Computed values

Q: What does r²SCAN give for tetragonal YSc2In3 (P4/mmm, No. 123)?
A: The c-axis resistivity–mean free path product is 35.22 10⁻¹⁶ Ω m².

Q: What does r²SCAN give for tetragonal BaAu3Ge (I4mm, No. 107)?
A: The c-axis resistivity–mean free path product is 20.66 10⁻¹⁶ Ω m².

Task: estimate the GGA-PBEsol result for TaSb2 (I4/mmm).
Answer: c-axis resistivity–mean free path product 11.00 10⁻¹⁶ Ω m²

Q: What does GGA-PBEsol give for trigonal In2GaAs2Sb (P-3m1, No. 164)?
A: The c-axis resistivity–mean free path product is 12.81 10⁻¹⁶ Ω m².